DFT results

r²SCAN gives IrLu₃ (Pnma) (at the r2SCAN equilibrium geometry, lattice constants ordered c < a < b) a specific Sharvin conductance, (111) plane of 0.275 ×10¹⁵ S/m².

harmonic transition-state theory on RPBE//rev-vdW-DF2 gives the reaction CH3N(CH)CH2* → CH3N(CH)CH* + H* on Mo(110) a log10 k_f(200 °C) in s⁻¹ of 8.7, a log10 k_f(300 °C) in s⁻¹ of 9.5, a log10 k_f(400 °C) in s⁻¹ of 10.0 and a log10 of the site-normalized backward rate constant in s⁻¹ at unit coverages, 300 °C of 5.5.

transition-state theory on r2SCAN+rVV10 gives the reaction OH* + AcOH → OAc* + H2O (AcOH = acetic acid) on methylated a-SiO₂ (SiOCH model) with 2.8 Si-CH₃ and 1.4 OH per nm² (cell footprint 1.45 nm², gas pressure set to 10 Pa) (remark: this method missed its lab check on sticking probabilities; a lower, reacted state exists; one patch of a glass that a learned potential made; the slab may have a lower form) an Arrhenius activation energy for reaction from the adsorbed state (250 °C) of 0.74 eV, a log10 of the forward prefactor in s⁻¹ at 250 °C, with the adsorbed state as the initial state of 11.6, a log10 of the first-order rate constant for reaction of the adsorbed species, in s⁻¹, at 250 °C of 4.5, a log10(k_rev/s⁻¹) at 250 °C of 8.6 and a log10 of the fraction of impinging molecules that react at 250 °C of -5.4.

CCSD(T)//PBE0-D3(BJ) gives the gas-phase reaction TiCl3(NMe2) → TiHCl3 + MeN=CH2 (remark: not checked against measurements; the saddle lies below the separated products) a one-step activation enthalpy at 298 K of 215.3 kJ/mol.

r2SCAN + transition-state theory predicts that an O vacancy holding one H in amorphous InGaZnO4 of low density (4.75 g/cm³) (mean over sites) (remark: a learned potential made the glass; not checked against measurements) has a log₁₀ Γ (Γ in s⁻¹), minimum-barrier H hop between metal sites, charge +1, T = 100 °C of -6.6, a log₁₀ Γ (Γ in s⁻¹), minimum-barrier H hop between metal sites, charge +1, T = 250 °C of -0.7 and a log₁₀ Γ (Γ in s⁻¹), minimum-barrier H hop between metal sites, charge +1, T = 400 °C of 2.6.

r²SCAN predicts that a nearest-neighbor C_Si–Ge_Si pair in beta-Si₃N₄ (charge -2, C1 symmetry, atom: the defect's C, with 3 N and 1 Si as neighbours) (remark: further local modes may be missing) has an Einstein frequency along the stiffest axis (all other atoms fixed) of 844 cm⁻¹, a single-atom vibrational frequency along the axis of intermediate stiffness with all other atoms frozen of 812 cm⁻¹ and an Einstein wavenumber along the softest principal axis (all other atoms fixed) of 671 cm⁻¹.

HSE06 on r2SCAN geometries gives a Zn atom (neighbours O at 2.00, 2.01, 2.02, 2.19 and 2.45 Å; H at 1.72 Å; nearest metal Ga at 2.95 Å; 1.72 Å from the defect) at interstitial H (charge 0; as H on metal; nearest metals Zn at 1.7 Å, Zn at 1.8 Å, Ga at 3.2 Å, Ga at 3.3 Å and Ga at 3.3 Å) in Ga-Zn-O in the amorphous phase (Ga:Zn at. ratio 1:1) (remark: a learned potential made the glass; the structure isn't a minimum in HSE06; the isotropic part lacks core polarization; this form is never the stable one in HSE06) an isotropic HFCC of ⁶⁷Zn of -39.8 MHz, a ⁶⁷Zn hyperfine coupling A_xx (smallest-magnitude principal value) of -20.5 MHz, a ⁶⁷Zn HFC tensor principal value of intermediate magnitude of -41.2 MHz and a largest-magnitude ⁶⁷Zn A-tensor principal component of -57.7 MHz.

transition-state theory on ωB97M-V//r2SCAN+rVV10 with a CCSD(T) cluster correction gives the reaction Si2H5* → SiH* + SiH4(g) (elimination from an adsorbed fragment; the group's SiH3 leaves with one of its own H atoms) at two bonded surface atoms (Ge-Si2H5 and Ge-H) on otherwise H-covered Ge(110) (1.36 nm² cell) (remark: not checked against measurements; the products lie above the transition state) a decadic logarithm of the kinetic constant for passing over the barrier, k in s⁻¹, at 300 °C of -3.8, a decadic logarithm of the kinetic constant for passing over the barrier, k in s⁻¹, at 400 °C of -1.3 and a decadic logarithm of the kinetic constant for passing over the barrier, k in s⁻¹, at 500 °C of 0.6.

r2SCAN + a Boltzmann size-effect model predicts that In₂IrLi (Fm3̄m) (single-crystalline, (001) top surface, I ∥ [110], specularity parameter p = 0 at all surfaces) (remark: not checked against measurements; its bulk resistivity comes from a calculation that missed its lab check) has a resistivity at 295 K for a film thickness of 5 nm of 19.5 μΩ cm, a resistivity at 295 K for a film thickness of 10 nm of 14.6 μΩ cm and a resistivity at 295 K for a film thickness of 20 nm of 11.7 μΩ cm.

r2SCAN+rVV10 gives an isolated slab with 3 metal-atom layers built from bulk Fm-3m HfO₂ in the (110) orientation (both faces clean, not allowed to lower its symmetry) (remark: not checked against measurements; keeps its phase only while its symmetry is held) a surface stress along the 5.04 Å cell edge (tensile positive) of -1.41 N/m, a surface stress ⊥ 5.04 Å cell edge (+ tensile, − compressive) of 7.18 N/m and a magnitude of the shear component of the surface stress along the 5.04 Å axis of 0.01 N/m.

PBEsol on r2SCAN geometries gives Rh on Ru's site at the I1 stacking fault on (0001) in Ru (P63/mmc) (remark: not checked against measurements; the reference site may not be converged) a ΔE_seg (site adjacent to the fault plane, nearest position, negative = segregation favored) of -0.107 eV.

r²SCAN gives Na diffusion via vacancies in WSi₂ (I4/mmm) (substitutional on the Si site, paired with V_Si) (remark: this method missed its lab check; may not be converged with the cell's size) an E_a for diffusion at constant c_v of 1.15 eV.

ωB97M-V//ωB97X-D3(BJ) gives the IrCl(NH₂) + Cl⁻ channel of DEA to gaseous IrCl₂(NH₂) (remark: not checked against measurements; includes a large, rough spin-orbit shift; a ground state's spin is unsure) a 0 K thermochemical threshold energy of -0.50 eV.

ωB97M-V//ωB97X-D3(BJ) predicts that the metathesis reaction AlH(CH₃)₂ + Si₂H₆ → AlH₂(CH₃) + CH₃SiH₂SiH₃ in the gas phase (remark: not checked against measurements) has a Δ‡H at 298 K (singlet PES, referenced to separated reactants) of 87.3 kJ/mol.

PBE0-D3(BJ)/SMD//B3LYP-D4 with 12 explicit outer waters gives the protolytic equilibrium [Ni(C₂H₆O₇P₂)(H₂O)₄] ⇌ [Ni(C₂H₅O₇P₂)(H₂O)₄]⁻ + H⁺ in aqueous medium (ligand, in any protonation state: 1-hydroxyethane-1,1-diphosphonate) (remark: the same calculation in ωB97M-V/SMD missed its lab check; the method's mean absolute error on like measurements is 2.2 log units) a −log K_a at 25 °C of 3.8.

harmonic transition-state theory on r2SCAN+rVV10//rev-vdW-DF2 predicts that WOF₄(ads) → WF₄(ads) + O(ads) on the W(110) surface (remark: the same calculation in rev-vdW-DF2 missed its lab check on barriers) has a log10 k_f(200 °C) in s⁻¹ of 11.6, a log10 k_f(300 °C) in s⁻¹ of 11.7, a log10 k_f(400 °C) in s⁻¹ of 11.8, a log10 of the site-normalized backward rate constant in s⁻¹ at unit coverages, 300 °C of 1.9 and a log10 of the reactive sticking coefficient at 300 °C of 0.0.

r2SCAN+rVV10 predicts that Ga-substituted wurtzite Al₀.₆₇Sc₀.₃₃N (8.33% cation-site substitution) ((0001) film, -1% biaxial strain, Al₂₈Sc₁₆Ga₄N₄₈ SQS cell, homogeneous polarization switching via the h-BN-like structure) has a transition-state cell volume normalised by the number of cation sites of 20.72 Å3, a transition-state c/a ratio of 1.416 and a calculated band gap (at the transition state) of 1.90 eV.

transition-state theory on r2SCAN+rVV10 predicts that the reaction C3H9OSi* + H2 → C3H10OSi + H* at a full inhibitor layer of (dimethylamino)trimethylsilane (bound by SiMe3(NMe2) + H* → SiC3H9* + C2H7N; 3.4 per nm²) on amorphous TiO2 with 4.1 OH per nm² (1.46 nm² cell, gas at 10 Pa) (remark: this method missed its lab check on layers' densities and losses; one patch of a glass that a learned potential made) has an Arrhenius activation energy for reaction from the adsorbed state (250 °C) of 1.66 eV, a log10 of the forward prefactor in s⁻¹ at 250 °C, with the adsorbed state as the initial state of 10.9, a log10 of the first-order rate constant for reaction of the adsorbed species, in s⁻¹, at 250 °C of -5.2, a −k_B d ln k_des/d(1/T) of the gaseous product at 250 °C of 0.52 eV, a log10 of the pre-exponential factor for product desorption in s⁻¹ at 250 °C of 18.0 and a base-10 logarithm of the product desorption rate constant in s⁻¹ at 250 °C of 13.0.

a collision-limit estimate on PBE0-D3(BJ) gives the gas-phase reaction HfCl3(NEtMe) → HfCl3 + NEtMe (remark: not checked against measurements) an upper-limit estimate of log10(k_∞ / s⁻¹) at T = 200 °C of -23.7, an upper-limit estimate of log10(k_∞ / s⁻¹) at T = 300 °C of -16.2 and an upper-limit estimate of log10(k_∞ / s⁻¹) at T = 400 °C of -11.0.

DD-r2SCAN predicts that a vacancy of Si next to a vacancy of Si in diamond cubic Si (Fd-3m) (in its lowest form at each charge) (remark: the spin is unsure) has a (0/-) charge transition level above the VBM of 0.71 eV, a ∂(ε(0/-1) − E_VBM)/∂P of 8 meV/GPa and a d[E_C − ε(0/-1)]/dP of -25 meV/GPa.

CCSD(T)//ωB97X-D3(BJ) gives the gas-phase dissociation Ti(OiPr) → Ti + OiPr (remark: not checked against measurements; a ground state's spin is unsure) a bond dissociation energy at 0 K of 4.00 eV.

r2SCAN+rVV10 gives the reaction H2(g) + Cl* → H* + HCl(g) (exchange with a surface group; the two bonds swap partners) at a surface Si atom on Si(001)-2x1:Cl containing one Ge atom in the subsurface position right below the reaction site (lateral cell area of 2.36 nm²) a transition-state interatomic distance of the H–Si bond made in the reaction of 1.70 Å, a transition-state interatomic distance of the H–Cl bond made in the reaction of 1.75 Å, a d(H–H) at the TS (bond cleaved) of 0.90 Å, a transition-state interatomic distance of the Si–Cl bond broken in the reaction of 2.63 Å and a lower bound on the imaginary frequency of the transition state of 661 cm⁻¹.

ωB97M-V//ωB97X-D3(BJ) predicts that the gas-phase dissociative electron attachment e⁻ + InMeBr → InMe + Br⁻ (remark: not checked against measurements) has a 0 K thermochemical threshold energy of -1.04 eV.

transition-state theory on r2SCAN+rVV10 predicts that one Ne atom in amorphous hydrogenated carbon (a-C:H) containing 36 at.% hydrogen (C₉₆H₅₄ model) (bottleneck of one supercell, 27-atom C ring, centered 1.46 Å from the nearest atom of the pristine host, shortest guest–host distance 1.97 Å for Ne···H) (remark: not checked against measurements; the glass is a bond-switching model; uncertain by an order of magnitude or more; a real film may be far more permeable) has a cell-specific log10 permeability (mol/(m s Pa), dilute gas, T = 25 °C) of -26.9, a cell-specific log10 permeability (mol/(m s Pa), dilute gas, T = 200 °C) of -21.9 and a cell-specific log10 permeability (mol/(m s Pa), dilute gas, T = 400 °C) of -19.4.

HSE06 predicts that interstitial H near the Si(110)/SiO₂ interface (d = 2.2 Å into Si from interface 1, 2-fold Si coordination for q = +1, 1-fold for q = -1) (remark: one site in one model) has a total spin magnetic moment (q = 0) of 1 Bohr magnetons, a shortest bond length of the H atom, to Si, charge state 0 of 1.542 Å, an atomic charge of H in the intrinsic atomic orbital basis, charge state 0 of -0.14 e and a largest atomic Hirshfeld spin population, on Si, charge state 0 of 0.33 Bohr magnetons.

B3LYP-D4/C-PCM with no outer waters gives aqueous [Al(C7H4O3)(H2O)4]⁺ (octahedral, singlet, ligand bound by 1 carboxyl O and 1 phenolic O; ligand, in any protonation state: salicylate) a highest harmonic vibrational frequency of 3812 cm⁻¹.

PBE0-D3(BJ) predicts that the gas-phase reaction AlCl3 → AlCl2 + Cl (remark: not checked against measurements) has an enthalpy of reaction at 298 K of 468.3 kJ/mol and an entropy change on reaction at a temperature of 298 K and a pressure of 1 bar of 142 J/(mol K).

r2SCAN-D4//ωB97X-D3(BJ) predicts that the PtI + I⁻ channel of DEA to gaseous PtI₂ (remark: not checked against measurements) has a 0 K thermochemical threshold energy of 0.13 eV.

GGA-PBEsol gives polar orthorhombic (Pca21) HfO2 with Sr on 6.25% of the cation sites and compensating vacancies on 3.12% of the O sites, with the dopants filling adjacent cation planes in turn, normal to the polar phase's b axis (stress-free, Hf30Sr2O62 cell, single domain, axis 1 the long one and 3 along the polarization as counted from fluorite) (remark: not checked against measurements) a C44 of 84 GPa, a C55 of 71 GPa and a C66 of 106 GPa.

transition-state theory with Eckart tunneling on r2SCAN-D4//ωB97X-D3(BJ) predicts that the metathesis reaction SiHCl₃ + SiH₂I₂ → SiHCl₂I + SiH₂ClI in the gas phase (remark: not checked against measurements) has a log10 of the high-pressure-limit rate constant (cm³ molecule⁻¹ s⁻¹) at 100 °C of -37.6, a log10 of the high-pressure-limit rate constant (cm³ molecule⁻¹ s⁻¹) at 200 °C of -32.8, a log10 of the high-pressure-limit rate constant (cm³ molecule⁻¹ s⁻¹) at 300 °C of -29.7 and a log10 of the high-pressure-limit rate constant (cm³ molecule⁻¹ s⁻¹) at 400 °C of -27.4.

transition-state theory on optB88-vdW//r2SCAN+rVV10 gives MoCl5 adsorbed on a full inhibitor layer of butanoic acid (bound by nPrCOOH + OH* → C4H7O2* + H2O; 4.5 per nm²), less one molecule per cell, on a-Al₂O₃ slab with 7.2 surface OH per nm² (slab cell with a surface area of 1.11 nm²) (remark: not checked against measurements; one patch of a glass that a learned potential made; the reference layer relaxed to a lower form; the slab has a lower form; with estimated vibrations) an Arrhenius E_a for molecular desorption at 400 °C of 1.56 eV, a log10 of the rate coefficient for molecular desorption in s⁻¹ at 250 °C of 2.1, a log10 of the rate coefficient for molecular desorption in s⁻¹ at 400 °C of 5.5 and a log10 of the rate coefficient for molecular desorption in s⁻¹ at 550 °C of 7.6.

GGA-PBEsol predicts that polar orthorhombic (Pca21) ZrO2 with N on 3.12% of the anion sites and H on 3.12% of the anion sites (relaxed lattice, Zr₃₂O₆₀N₂H₂ simulation cell) (remark: not checked against measurements) has a B_H of 210 GPa and a polycrystalline shear modulus in the Hill approximation of 100 GPa.